Computed values

GGA-PBE gives ScTiCu$_2$ (P4/mmm) a heat of formation of -0.16 eV per atom.
r2SCAN0 predicts that AlPO4 (Cmcm) has a heat of formation of -2.88 eV per atom. Experimentally, AlPO4 (berlinite, P3121) has a formation enthalpy of -1733.9 kJ/mol (single crystal, 298 K).